Relaxed structures from a DFT study of these cases:
- a 2-atom In cluster on hydroxylated monoclinic HfO2(-111), with 2.3 terminal OH and 2.3 bridging OH per nm²
- a single In adatom on hydroxylated monoclinic HfO2(-111), with 2.3 terminal OH and 2.3 bridging OH per nm²
- a 3-atom In cluster on hydroxylated monoclinic HfO2(-111), with 2.3 terminal OH and 2.3 bridging OH per nm²
- a 4-atom In cluster on hydroxylated monoclinic HfO2(-111), with 2.3 terminal OH and 2.3 bridging OH per nm²
- a 5-atom In cluster on hydroxylated monoclinic HfO2(-111), with 2.3 terminal OH and 2.3 bridging OH per nm²
- a 6-atom In cluster on hydroxylated monoclinic HfO2(-111), with 2.3 terminal OH and 2.3 bridging OH per nm²

They can include metastable forms and reference structures, such as a clean host or a free molecule. Learned potentials proposed many of the starting structures, and made any amorphous part.

A slab (H12Hf36In3O78, net moment 1 μB), relaxed in rev-vdW-DF2 with the first 45 atoms held:
129
Lattice="11.8704 0 0 -4.9449 11.0328 0 0 0 29.8" pbc="T T F"
H 5.752 0.768 2.002
H 0.146 4.445 2.002
H 6.412 8.123 2.002
O 6.536 0.736 2.554
O 0.931 4.414 2.554
O 7.197 8.091 2.554
H 7.313 2.318 2.788
H 1.708 5.995 2.788
H -3.897 9.673 2.788
O 7.826 3.063 3.194
O 2.221 6.74 3.194
O -3.384 10.418 3.194
O 10.59 0.437 3.717
O 4.985 4.115 3.717
O -0.62 7.792 3.717
O 4.18 0.523 3.891
O -1.425 4.201 3.891
O 4.84 7.878 3.891
O 1.743 1.993 4.308
Hf 9.5 2.306 4.263
O 8.008 5.67 4.308
Hf 3.895 5.984 4.263
O 2.403 9.348 4.308
Hf -1.71 9.662 4.263
Hf 6.26 0.164 4.484
O 8.253 0.694 4.527
Hf 3.756 2.563 4.467
Hf 0.655 3.842 4.484
O 2.648 4.372 4.527
Hf -1.849 6.241 4.467
Hf 6.92 7.519 4.484
O -2.957 8.05 4.527
Hf 4.416 9.918 4.467
Hf 0.508 0.409 4.787
Hf 6.773 4.087 4.787
Hf 1.168 7.764 4.787
O 5.818 2.115 5.187
O 0.212 5.793 5.187
O 6.478 9.47 5.187
O -0.556 2.245 5.378
O 5.71 5.923 5.378
O 0.105 9.6 5.378
O 8.502 3.201 5.728
O 2.897 6.879 5.728
O -2.708 10.556 5.728
O 3.695 2.756 6.447
O -1.915 6.44 6.445
O 4.359 10.128 6.452
O 6.62 0.152 6.82
O 1.005 3.823 6.799
O 7.277 7.509 6.808
O 0.204 0.296 6.959
O 6.471 3.967 6.955
O 0.863 7.653 6.957
Hf 5.492 1.974 7.311
Hf -0.113 5.653 7.305
Hf 6.146 9.338 7.32
Hf -0.273 2.276 7.586
O -1.389 4.088 7.642
Hf 5.998 5.954 7.569
O 4.883 7.764 7.635
Hf 0.394 9.632 7.609
O 4.225 0.41 7.654
O 9.617 1.673 7.703
O 4.021 5.349 7.682
O -1.59 9.032 7.697
Hf 8.507 3.486 7.767
Hf 2.899 7.164 7.766
Hf -2.698 10.848 7.768
Hf 8.367 0.098 8.037
Hf 2.751 3.795 8.004
Hf -2.851 7.466 8.009
O 1.768 1.793 8.377
O 8.029 5.461 8.382
O 2.441 9.143 8.378
O 1.622 5.624 8.527
O 7.226 1.945 8.572
O -3.973 9.315 8.556
O 4.559 3.001 8.879
O -1.056 6.67 8.87
O 5.212 10.336 8.904
O -0.294 2.519 9.629
O 5.971 6.2 9.617
O 0.367 9.839 9.654
O 3.201 7.171 9.947
O 8.8 3.522 9.973
O -2.396 10.9 9.984
O 2.417 3.668 10.102
O -3.207 7.32 10.11
O 3.072 10.99 10.155
Hf 1.454 1.687 10.53
Hf 7.73 5.358 10.55
Hf 2.111 8.998 10.539
Hf 7.575 1.922 10.831
Hf 4.49 3.24 10.848
O -0.006 5.04 10.79
Hf -1.111 6.881 10.841
O 6.271 8.728 10.821
Hf -3.587 9.275 10.827
O 5.583 1.392 10.876
Hf 1.986 5.586 10.873
Hf 5.13 10.512 10.912
O 0.244 0.083 11.096
Hf -1.286 3.512 11.123
O 6.505 3.767 11.063
Hf 4.998 7.133 11.103
O 0.905 7.409 11.077
Hf -0.627 10.831 11.199
O 9.653 1.528 11.418
O -1.562 8.855 11.411
O 4.052 5.241 11.491
O 3.231 1.758 11.624
O -2.351 5.367 11.618
O 3.907 8.959 11.638
O 0.407 2.656 12.181
O 6.682 6.367 12.172
O 1.132 9.985 12.153
H 0.923 3.419 12.602
H 7.197 7.108 12.596
H 1.66 10.62 12.68
O 1.69 4.928 12.794
O -3.905 8.745 12.838
O 7.478 1.49 12.882
H -3.05 8.689 13.304
H 6.676 1.715 13.394
H 2.468 4.889 13.373
In 0.35 0.08 13.747
In 9.673 1.923 13.837
In 3.362 0.843 14.046

A slab (H12Hf36In3O78, net moment 1 μB), relaxed in PBEsol with the first 45 atoms held:
129
Lattice="11.8704 0 0 -4.9449 11.0328 0 0 0 29.8" pbc="T T F"
H 5.752 0.768 2.002
H 0.146 4.445 2.002
H 6.412 8.123 2.002
O 6.536 0.736 2.554
O 0.931 4.414 2.554
O 7.197 8.091 2.554
H 7.313 2.318 2.788
H 1.708 5.995 2.788
H -3.897 9.673 2.788
O 7.826 3.063 3.194
O 2.221 6.74 3.194
O -3.384 10.418 3.194
O 10.59 0.437 3.717
O 4.985 4.115 3.717
O -0.62 7.792 3.717
O 4.18 0.523 3.891
O -1.425 4.201 3.891
O 4.84 7.878 3.891
O 1.743 1.993 4.308
Hf 9.5 2.306 4.263
O 8.008 5.67 4.308
Hf 3.895 5.984 4.263
O 2.403 9.348 4.308
Hf -1.71 9.662 4.263
Hf 6.26 0.164 4.484
O 8.253 0.694 4.527
Hf 3.756 2.563 4.467
Hf 0.655 3.842 4.484
O 2.648 4.372 4.527
Hf -1.849 6.241 4.467
Hf 6.92 7.519 4.484
O -2.957 8.05 4.527
Hf 4.416 9.918 4.467
Hf 0.508 0.409 4.787
Hf 6.773 4.087 4.787
Hf 1.168 7.764 4.787
O 5.818 2.115 5.187
O 0.212 5.793 5.187
O 6.478 9.47 5.187
O -0.556 2.245 5.378
O 5.71 5.923 5.378
O 0.105 9.6 5.378
O 8.502 3.201 5.728
O 2.897 6.879 5.728
O -2.708 10.556 5.728
O 3.703 2.778 6.437
O -1.905 6.439 6.433
O 4.358 10.123 6.43
O 6.612 0.159 6.797
O 1.011 3.83 6.8
O 7.272 7.505 6.784
O 0.207 0.302 6.94
O 6.477 3.98 6.937
O 0.867 7.65 6.936
Hf 5.476 1.99 7.307
Hf -0.106 5.648 7.29
Hf 6.15 9.327 7.284
Hf 5.997 5.958 7.545
Hf 0.395 9.638 7.542
O 4.221 0.412 7.605
Hf -0.263 2.284 7.574
O -1.38 4.092 7.615
O 4.879 7.767 7.609
O 9.622 1.685 7.685
Hf 8.52 3.503 7.746
O 4.023 5.364 7.69
O -1.585 9.04 7.672
Hf -2.704 10.857 7.748
Hf 2.899 7.167 7.751
Hf 8.363 0.117 7.976
Hf 2.772 3.792 8.013
Hf -2.842 7.481 7.972
O 2.421 9.146 8.348
O 1.769 1.801 8.353
O 8.027 5.476 8.351
O 7.247 1.966 8.519
O 1.629 5.624 8.52
O -3.979 9.306 8.499
O -1.049 6.685 8.84
O 5.201 10.346 8.833
O 4.552 2.994 8.864
O -0.302 2.507 9.605
O 5.99 6.236 9.58
O 0.372 9.892 9.574
O 8.818 3.565 9.944
O 3.18 7.213 9.922
O -2.414 10.864 9.901
O 2.417 3.657 10.104
O -3.178 7.349 10.055
O 3.061 11 10.066
Hf 1.436 1.67 10.505
Hf 7.728 5.379 10.49
Hf 2.121 9.04 10.5
Hf 7.617 1.938 10.72
O 6.257 8.738 10.744
O 5.607 1.4 10.759
O -0.044 5.089 10.798
Hf 1.97 5.604 10.814
Hf -1.11 6.923 10.798
Hf -3.619 9.29 10.764
Hf 5.147 10.55 10.791
Hf 4.436 3.197 10.894
O 0.235 0.069 11.018
O 6.504 3.788 11.002
Hf 4.981 7.155 11.031
O 0.898 7.458 11.02
Hf -0.604 10.842 11.034
Hf -1.262 3.474 11.141
O 9.629 1.511 11.347
O 4.048 5.279 11.394
O -1.563 8.94 11.415
O 3.238 1.615 11.548
O -2.387 5.449 11.601
O 3.916 9.023 11.562
O 0.475 2.698 12.076
O 6.69 6.439 12.129
O 1.081 10.085 12.098
H 7.24 7.3 12.393
H 0.983 3.474 12.501
H 1.595 10.843 12.495
O 1.736 4.921 12.717
O 7.957 8.575 12.686
O 7.308 1.458 12.758
H 8.188 1.447 13.183
H 2.559 4.831 13.228
H -3.091 8.478 13.196
In 6.102 3.415 13.483
In 9.277 4.318 13.812
In 7.035 6.057 14.767

A slab (H12Hf36In3O78, net moment 1 μB), relaxed in rev-vdW-DF2 with the first 45 atoms held:
129
Lattice="11.8704 0 0 -4.9449 11.0328 0 0 0 29.8" pbc="T T F"
H 5.752 0.768 2.002
H 0.146 4.445 2.002
H 6.412 8.123 2.002
O 6.536 0.736 2.554
O 0.931 4.414 2.554
O 7.197 8.091 2.554
H 7.313 2.318 2.788
H 1.708 5.995 2.788
H -3.897 9.673 2.788
O 7.826 3.063 3.194
O 2.221 6.74 3.194
O -3.384 10.418 3.194
O 10.59 0.437 3.717
O 4.985 4.115 3.717
O -0.62 7.792 3.717
O 4.18 0.523 3.891
O -1.425 4.201 3.891
O 4.84 7.878 3.891
O 1.743 1.993 4.308
Hf 9.5 2.306 4.263
O 8.008 5.67 4.308
Hf 3.895 5.984 4.263
O 2.403 9.348 4.308
Hf -1.71 9.662 4.263
Hf 6.26 0.164 4.484
O 8.253 0.694 4.527
Hf 3.756 2.563 4.467
Hf 0.655 3.842 4.484
O 2.648 4.372 4.527
Hf -1.849 6.241 4.467
Hf 6.92 7.519 4.484
O -2.957 8.05 4.527
Hf 4.416 9.918 4.467
Hf 0.508 0.409 4.787
Hf 6.773 4.087 4.787
Hf 1.168 7.764 4.787
O 5.818 2.115 5.187
O 0.212 5.793 5.187
O 6.478 9.47 5.187
O -0.556 2.245 5.378
O 5.71 5.923 5.378
O 0.105 9.6 5.378
O 8.502 3.201 5.728
O 2.897 6.879 5.728
O -2.708 10.556 5.728
O -1.911 6.434 6.448
O 4.352 10.119 6.446
O 3.697 2.773 6.453
O 6.616 0.157 6.813
O 1.014 3.825 6.816
O 7.274 7.501 6.798
O 0.203 0.298 6.959
O 6.474 3.973 6.956
O 0.863 7.646 6.955
Hf 5.476 1.991 7.331
Hf -0.106 5.649 7.313
Hf 6.15 9.329 7.306
O 4.22 0.41 7.638
Hf -0.265 2.279 7.603
O -1.381 4.089 7.649
Hf 5.995 5.952 7.57
O 4.878 7.765 7.641
Hf 0.393 9.633 7.569
O 9.619 1.675 7.696
O 4.019 5.353 7.696
O -1.587 9.031 7.683
Hf 8.517 3.493 7.764
Hf 2.896 7.158 7.77
Hf -2.707 10.848 7.767
Hf 8.359 0.105 8.009
Hf 2.768 3.781 8.047
Hf -2.846 7.469 8.004
O 1.773 1.794 8.386
O 8.03 5.469 8.382
O 2.423 9.139 8.38
O -3.984 9.3 8.534
O 7.242 1.959 8.56
O 1.624 5.617 8.557
O 4.556 2.989 8.912
O -1.048 6.679 8.883
O 5.205 10.343 8.876
O -0.306 2.492 9.649
O 5.976 6.207 9.62
O 0.365 9.873 9.617
O -2.411 10.853 9.94
O 8.819 3.552 9.986
O 3.184 7.2 9.961
O -3.186 7.337 10.107
O 3.057 10.985 10.118
O 2.414 3.645 10.162
Hf 7.727 5.364 10.534
Hf 2.121 9.024 10.548
Hf 1.439 1.656 10.552
O 5.605 1.381 10.814
Hf 7.611 1.923 10.789
O -0.047 5.066 10.842
O 6.254 8.716 10.782
Hf -3.623 9.276 10.835
Hf 5.146 10.539 10.849
Hf 1.966 5.59 10.888
Hf -1.115 6.907 10.856
Hf 4.443 3.187 10.957
O 0.233 0.06 11.077
O 6.511 3.777 11.082
Hf 4.975 7.139 11.089
O 0.894 7.445 11.077
Hf -0.611 10.823 11.095
Hf -1.272 3.459 11.202
O 9.63 1.5 11.416
O 4.047 5.263 11.471
O -1.564 8.922 11.483
O 3.233 1.599 11.625
O 3.91 9.006 11.64
O -2.396 5.426 11.673
O 0.467 2.666 12.153
O 6.681 6.409 12.199
O 1.073 10.051 12.173
H 7.217 7.24 12.48
H 0.963 3.409 12.611
H 1.59 10.78 12.601
O 7.318 1.475 12.843
O 1.72 4.982 12.819
O 7.95 8.622 12.779
H 8.187 1.438 13.286
H -3.112 8.562 13.316
H 2.524 4.922 13.361
In 6.045 3.416 13.65
In 9.322 4.312 13.972
In 7.037 6.108 14.991

A slab (H12Hf36In4O78), relaxed in r2SCAN+rVV10 with the first 45 atoms held:
130
Lattice="11.8704 0 0 -4.9449 11.0328 0 0 0 29.8" pbc="T T F"
H 5.752 0.768 2.002
H 0.146 4.445 2.002
H 6.412 8.123 2.002
O 6.536 0.736 2.554
O 0.931 4.414 2.554
O 7.197 8.091 2.554
H 7.313 2.318 2.788
H 1.708 5.995 2.788
H -3.897 9.673 2.788
O 7.826 3.063 3.194
O 2.221 6.74 3.194
O -3.384 10.418 3.194
O 10.59 0.437 3.717
O 4.985 4.115 3.717
O -0.62 7.792 3.717
O 4.18 0.523 3.891
O -1.425 4.201 3.891
O 4.84 7.878 3.891
O 1.743 1.993 4.308
Hf 9.5 2.306 4.263
O 8.008 5.67 4.308
Hf 3.895 5.984 4.263
O 2.403 9.348 4.308
Hf -1.71 9.662 4.263
Hf 6.26 0.164 4.484
O 8.253 0.694 4.527
Hf 3.756 2.563 4.467
Hf 0.655 3.842 4.484
O 2.648 4.372 4.527
Hf -1.849 6.241 4.467
Hf 6.92 7.519 4.484
O -2.957 8.05 4.527
Hf 4.416 9.918 4.467
Hf 0.508 0.409 4.787
Hf 6.773 4.087 4.787
Hf 1.168 7.764 4.787
O 5.818 2.115 5.187
O 0.212 5.793 5.187
O 6.478 9.47 5.187
O -0.556 2.245 5.378
O 5.71 5.923 5.378
O 0.105 9.6 5.378
O 8.502 3.201 5.728
O 2.897 6.879 5.728
O -2.708 10.556 5.728
O 3.703 2.775 6.429
O -1.903 6.465 6.444
O 4.368 10.129 6.43
O 6.612 0.144 6.782
O 1.004 3.842 6.793
O 7.287 7.509 6.802
O 0.204 0.296 6.947
O 6.47 3.98 6.941
O 0.864 7.654 6.947
Hf 5.494 1.979 7.291
Hf -0.134 5.673 7.321
Hf 6.164 9.331 7.29
Hf 5.998 5.967 7.539
O 4.222 0.415 7.598
Hf -0.269 2.29 7.556
O -1.39 4.089 7.589
O 4.883 7.769 7.58
Hf 0.387 9.635 7.553
O 9.634 1.671 7.696
O 4.021 5.365 7.686
Hf 2.912 7.178 7.745
O -1.586 9.038 7.696
Hf -2.697 10.855 7.744
Hf 8.517 3.487 7.754
Hf 8.36 0.11 7.974
Hf 2.755 3.798 7.972
Hf -2.825 7.463 8.036
O 1.771 1.806 8.329
O 2.429 9.152 8.342
O 8.023 5.472 8.351
O 7.237 1.943 8.492
O 1.63 5.637 8.529
O -3.973 9.31 8.53
O 4.543 2.999 8.835
O -1.071 6.644 8.905
O 5.187 10.296 8.851
O -0.259 2.61 9.581
O 5.996 6.294 9.579
O 0.396 9.924 9.58
O 8.813 3.507 9.911
O 3.223 7.218 9.908
O -2.387 10.912 9.906
O 2.434 3.67 10.071
O -3.196 7.35 10.146
O 3.086 11.018 10.074
Hf 1.478 1.705 10.477
Hf 7.721 5.35 10.463
Hf 2.141 9.048 10.483
O 5.598 1.394 10.727
O 0.213 0.136 10.84
Hf 7.598 1.928 10.79
Hf 4.498 3.214 10.794
Hf 1.988 5.618 10.758
Hf -3.595 9.34 10.775
Hf 5.147 10.582 10.801
O 6.502 3.763 10.945
O 0.015 5.08 10.874
O 6.294 8.78 10.929
Hf -1.106 6.916 10.957
O 0.933 7.466 10.99
Hf -1.256 3.466 11.104
Hf 5.008 7.169 11.063
Hf -0.605 10.855 11.051
O -1.533 8.944 11.334
O 9.668 1.557 11.394
O 4.053 5.262 11.387
O 9.48 5.296 11.507
O 3.271 1.683 11.559
O 3.915 9.02 11.564
O 0.453 2.634 12.095
O 6.649 6.299 12.091
O 1.102 10.079 12.108
H 1.616 10.851 12.488
H 0.977 3.316 12.562
O 7.288 1.33 12.708
O 1.855 4.987 12.766
O -3.578 9.56 12.823
H 7.129 6.526 12.907
H 2.745 4.941 13.135
H 8.03 1.359 13.319
H -4.316 9.976 13.278
In -2.355 5.4 13.961
In 0.539 8.605 14.247
In -2.325 8.312 14.325
In 0.496 5.696 14.499

A slab (H12Hf36In4O78), relaxed in r2SCAN+rVV10 with the first 45 atoms held:
130
Lattice="11.8704 0 0 -4.9449 11.0328 0 0 0 29.8" pbc="T T F"
H 5.752 0.768 2.002
H 0.146 4.445 2.002
H 6.412 8.123 2.002
O 6.536 0.736 2.554
O 0.931 4.414 2.554
O 7.197 8.091 2.554
H 7.313 2.318 2.788
H 1.708 5.995 2.788
H -3.897 9.673 2.788
O 7.826 3.063 3.194
O 2.221 6.74 3.194
O -3.384 10.418 3.194
O 10.59 0.437 3.717
O 4.985 4.115 3.717
O -0.62 7.792 3.717
O 4.18 0.523 3.891
O -1.425 4.201 3.891
O 4.84 7.878 3.891
O 1.743 1.993 4.308
Hf 9.5 2.306 4.263
O 8.008 5.67 4.308
Hf 3.895 5.984 4.263
O 2.403 9.348 4.308
Hf -1.71 9.662 4.263
Hf 6.26 0.164 4.484
O 8.253 0.694 4.527
Hf 3.756 2.563 4.467
Hf 0.655 3.842 4.484
O 2.648 4.372 4.527
Hf -1.849 6.241 4.467
Hf 6.92 7.519 4.484
O -2.957 8.05 4.527
Hf 4.416 9.918 4.467
Hf 0.508 0.409 4.787
Hf 6.773 4.087 4.787
Hf 1.168 7.764 4.787
O 5.818 2.115 5.187
O 0.212 5.793 5.187
O 6.478 9.47 5.187
O -0.556 2.245 5.378
O 5.71 5.923 5.378
O 0.105 9.6 5.378
O 8.502 3.201 5.728
O 2.897 6.879 5.728
O -2.708 10.556 5.728
O 3.704 2.769 6.433
O -1.903 6.446 6.432
O 4.358 10.121 6.44
O 6.62 0.151 6.795
O 1.007 3.827 6.787
O 7.271 7.513 6.791
O 0.2 0.295 6.947
O 6.471 3.974 6.946
O 0.86 7.651 6.936
Hf 5.493 1.981 7.291
Hf -0.111 5.657 7.293
Hf 6.143 9.337 7.303
Hf 0.385 9.634 7.538
O 4.222 0.412 7.607
Hf -0.274 2.281 7.579
O -1.382 4.089 7.615
Hf 5.996 5.96 7.571
O 4.881 7.761 7.617
O 9.621 1.674 7.688
Hf 8.522 3.495 7.745
O 4.025 5.353 7.686
O -1.593 9.042 7.67
Hf -2.702 10.855 7.744
Hf 2.912 7.16 7.755
Hf 8.37 0.101 8.001
Hf 2.75 3.792 7.982
Hf -2.851 7.473 7.976
O 1.776 1.8 8.337
O 8.053 5.479 8.328
O 2.418 9.14 8.345
O 7.234 1.956 8.522
O 1.629 5.629 8.505
O -3.989 9.314 8.526
O 4.54 2.98 8.84
O -1.055 6.688 8.835
O 5.196 10.313 8.877
O -0.281 2.531 9.602
O 6.01 6.219 9.603
O 0.359 9.891 9.577
O 8.818 3.539 9.928
O 3.204 7.198 9.938
O -2.406 10.877 9.908
O 2.418 3.654 10.079
O -3.18 7.362 10.075
O 3.043 11.001 10.09
Hf 1.449 1.697 10.489
Hf 7.745 5.355 10.478
Hf 2.11 9.027 10.476
Hf 7.593 1.945 10.741
O 5.606 1.382 10.802
Hf 4.481 3.207 10.797
O 0 5.09 10.77
Hf 1.989 5.601 10.819
Hf -1.103 6.911 10.793
Hf -3.621 9.299 10.768
O 6.272 8.729 10.905
Hf 5.142 10.558 10.87
O 0.248 0.09 11
O 6.498 3.753 10.952
O 0.899 7.456 11.001
Hf -0.616 10.831 11.037
Hf -1.28 3.549 11.116
Hf 4.98 7.117 11.13
O 9.653 1.515 11.29
O 4.066 5.202 11.371
O -1.57 8.931 11.425
O -2.337 5.412 11.529
O 3.26 1.651 11.568
O 3.861 9.031 11.556
O 0.47 2.695 12.084
O 6.752 6.269 12.086
O 1.064 10.049 12.118
H 0.962 3.415 12.549
H 1.621 10.739 12.523
O 1.734 5.049 12.749
H 7.216 6.853 12.696
O 7.475 1.567 12.798
O -3.775 9.084 12.877
H -2.891 8.927 13.23
H 6.723 1.912 13.288
H 2.52 5.082 13.303
In 9.654 2.19 13.656
In 4.778 8.474 13.88
In 7.026 10.64 14.177
In 4.631 10.945 15.555

A slab (H12Hf36In4O78), relaxed in r2SCAN+rVV10 with the first 45 atoms held:
130
Lattice="11.8704 0 0 -4.9449 11.0328 0 0 0 29.8" pbc="T T F"
H 5.752 0.768 2.002
H 0.146 4.445 2.002
H 6.412 8.123 2.002
O 6.536 0.736 2.554
O 0.931 4.414 2.554
O 7.197 8.091 2.554
H 7.313 2.318 2.788
H 1.708 5.995 2.788
H -3.897 9.673 2.788
O 7.826 3.063 3.194
O 2.221 6.74 3.194
O -3.384 10.418 3.194
O 10.59 0.437 3.717
O 4.985 4.115 3.717
O -0.62 7.792 3.717
O 4.18 0.523 3.891
O -1.425 4.201 3.891
O 4.84 7.878 3.891
O 1.743 1.993 4.308
Hf 9.5 2.306 4.263
O 8.008 5.67 4.308
Hf 3.895 5.984 4.263
O 2.403 9.348 4.308
Hf -1.71 9.662 4.263
Hf 6.26 0.164 4.484
O 8.253 0.694 4.527
Hf 3.756 2.563 4.467
Hf 0.655 3.842 4.484
O 2.648 4.372 4.527
Hf -1.849 6.241 4.467
Hf 6.92 7.519 4.484
O -2.957 8.05 4.527
Hf 4.416 9.918 4.467
Hf 0.508 0.409 4.787
Hf 6.773 4.087 4.787
Hf 1.168 7.764 4.787
O 5.818 2.115 5.187
O 0.212 5.793 5.187
O 6.478 9.47 5.187
O -0.556 2.245 5.378
O 5.71 5.923 5.378
O 0.105 9.6 5.378
O 8.502 3.201 5.728
O 2.897 6.879 5.728
O -2.708 10.556 5.728
O 3.698 2.76 6.433
O -1.905 6.446 6.431
O 4.367 10.137 6.439
O 6.614 0.154 6.802
O 1.01 3.821 6.786
O 7.275 7.519 6.793
O 0.205 0.298 6.941
O 6.47 3.97 6.945
O 0.864 7.655 6.946
Hf 5.488 1.98 7.307
Hf -0.108 5.651 7.29
Hf 6.142 9.347 7.313
Hf -0.273 2.278 7.544
Hf 5.999 5.96 7.539
O 4.221 0.408 7.622
O -1.382 4.087 7.608
O 4.882 7.772 7.602
Hf 0.39 9.639 7.579
O 9.62 1.681 7.678
Hf 8.511 3.491 7.75
O 4.027 5.356 7.679
Hf 2.906 7.169 7.744
O -1.59 9.039 7.685
Hf -2.693 10.853 7.745
Hf 8.366 0.111 8.003
Hf 2.768 3.79 7.986
Hf -2.846 7.47 7.978
O 8.037 5.476 8.336
O 2.443 9.155 8.337
O 1.764 1.796 8.353
O 7.231 1.943 8.539
O 1.631 5.627 8.499
O -3.968 9.321 8.53
O -1.064 6.661 8.835
O 4.538 2.968 8.859
O 5.2 10.355 8.88
O -0.292 2.523 9.583
O 5.993 6.25 9.559
O 0.386 9.873 9.61
O 8.813 3.529 9.902
O 3.186 7.207 9.898
O -2.405 10.91 9.945
O 2.415 3.672 10.075
O -3.19 7.329 10.078
O 3.061 11.01 10.117
Hf 1.463 1.712 10.495
Hf 7.736 5.376 10.482
Hf 2.115 9.014 10.468
O -0.007 5.035 10.731
Hf 7.573 1.94 10.786
Hf 1.977 5.606 10.804
Hf -1.111 6.839 10.799
O 6.268 8.772 10.76
Hf -3.601 9.283 10.774
O 5.571 1.418 10.866
Hf 4.492 3.32 10.854
O 6.518 3.795 10.894
Hf 5.111 10.567 10.886
O 0.241 0.105 11.017
Hf -1.284 3.466 11.038
Hf 5.005 7.178 11.022
O 0.903 7.425 11.033
Hf -0.659 10.91 11.094
O -1.516 8.832 11.327
O 9.609 1.595 11.411
O 4.048 5.303 11.382
O 3.209 1.763 11.617
O -2.354 5.319 11.571
O 3.904 8.991 11.56
O 0.378 2.677 12.123
O 6.666 6.378 12.081
O 1.117 9.984 12.121
H 0.908 3.422 12.526
H 7.171 7.111 12.508
H 1.6 10.731 12.549
O 1.715 4.932 12.707
O 7.907 8.712 12.744
O 7.278 1.385 12.796
H 8.091 1.324 13.311
H 2.49 4.887 13.274
H -3.186 8.677 13.314
In -0.508 8.975 13.613
In 6.936 10.99 13.576
In 5.064 2.398 13.745
In 2.928 0.515 13.949

A slab (H12Hf36In4O78), relaxed in r2SCAN+rVV10 with the first 45 atoms held:
130
Lattice="11.8704 0 0 -4.9449 11.0328 0 0 0 29.8" pbc="T T F"
H 5.752 0.768 2.002
H 0.146 4.445 2.002
H 6.412 8.123 2.002
O 6.536 0.736 2.554
O 0.931 4.414 2.554
O 7.197 8.091 2.554
H 7.313 2.318 2.788
H 1.708 5.995 2.788
H -3.897 9.673 2.788
O 7.826 3.063 3.194
O 2.221 6.74 3.194
O -3.384 10.418 3.194
O 10.59 0.437 3.717
O 4.985 4.115 3.717
O -0.62 7.792 3.717
O 4.18 0.523 3.891
O -1.425 4.201 3.891
O 4.84 7.878 3.891
O 1.743 1.993 4.308
Hf 9.5 2.306 4.263
O 8.008 5.67 4.308
Hf 3.895 5.984 4.263
O 2.403 9.348 4.308
Hf -1.71 9.662 4.263
Hf 6.26 0.164 4.484
O 8.253 0.694 4.527
Hf 3.756 2.563 4.467
Hf 0.655 3.842 4.484
O 2.648 4.372 4.527
Hf -1.849 6.241 4.467
Hf 6.92 7.519 4.484
O -2.957 8.05 4.527
Hf 4.416 9.918 4.467
Hf 0.508 0.409 4.787
Hf 6.773 4.087 4.787
Hf 1.168 7.764 4.787
O 5.818 2.115 5.187
O 0.212 5.793 5.187
O 6.478 9.47 5.187
O -0.556 2.245 5.378
O 5.71 5.923 5.378
O 0.105 9.6 5.378
O 8.502 3.201 5.728
O 2.897 6.879 5.728
O -2.708 10.556 5.728
O 3.704 2.772 6.43
O -1.903 6.448 6.429
O 4.357 10.122 6.438
O 6.621 0.151 6.798
O 1.008 3.826 6.79
O 7.272 7.514 6.793
O 0.202 0.299 6.947
O 6.471 3.976 6.946
O 0.861 7.654 6.935
Hf 5.495 1.978 7.288
Hf -0.108 5.655 7.29
Hf 6.145 9.336 7.302
Hf 0.389 9.633 7.538
O 4.224 0.413 7.598
Hf -0.271 2.281 7.58
O -1.38 4.091 7.607
Hf 5.999 5.96 7.57
O 4.883 7.762 7.612
O 9.623 1.674 7.692
Hf 8.522 3.498 7.744
O 4.028 5.353 7.693
O -1.591 9.042 7.674
Hf -2.701 10.859 7.743
Hf 2.913 7.163 7.754
Hf 8.373 0.104 8.001
Hf 2.751 3.795 7.981
Hf -2.85 7.477 7.973
O 1.78 1.799 8.339
O 8.057 5.478 8.327
O 2.419 9.138 8.348
O 7.237 1.96 8.519
O 1.632 5.632 8.5
O -3.986 9.318 8.524
O 4.541 2.973 8.841
O -1.051 6.686 8.834
O 5.199 10.31 8.879
O -0.278 2.537 9.599
O 6.019 6.233 9.598
O 0.365 9.904 9.574
O 8.827 3.541 9.928
O 3.211 7.199 9.941
O -2.401 10.879 9.908
O 2.422 3.662 10.074
O -3.177 7.369 10.068
O 3.044 11.007 10.086
Hf 1.456 1.7 10.489
Hf 7.751 5.357 10.474
Hf 2.116 9.029 10.476
Hf 7.602 1.948 10.74
O 5.613 1.386 10.812
Hf 4.487 3.21 10.793
O 0.009 5.096 10.777
Hf 2 5.604 10.82
Hf -1.096 6.916 10.789
Hf -3.612 9.299 10.765
O 6.505 3.759 10.935
O 6.278 8.733 10.911
Hf 5.149 10.562 10.871
O 0.256 0.095 11
O 0.908 7.462 10.998
Hf -0.61 10.837 11.036
Hf -1.273 3.558 11.113
Hf 4.988 7.12 11.127
O 9.66 1.516 11.29
O 4.077 5.204 11.371
O -1.562 8.934 11.423
O -2.33 5.42 11.523
O 3.265 1.656 11.563
O 3.867 9.038 11.554
O 0.479 2.699 12.082
O 6.762 6.266 12.084
O 1.068 10.048 12.119
H 0.971 3.421 12.545
H 1.625 10.734 12.528
O 1.747 5.049 12.749
H 7.228 6.846 12.695
O 7.489 1.595 12.799
O -3.766 9.087 12.874
H -2.883 8.937 13.233
H 6.734 1.935 13.288
H 2.531 5.073 13.304
In 9.667 2.205 13.648
In 4.811 8.493 13.864
In 7.041 10.687 14.123
In 4.685 10.966 15.563
